{"formula": "Zr2CoSi", "sg": "Pmc21, #26", "case": "(010) surface, 5.3 Å slab", "xc": "SevenNet-l3i5 (machine-learned potential)", "surface energy [J/m2]": 1.90}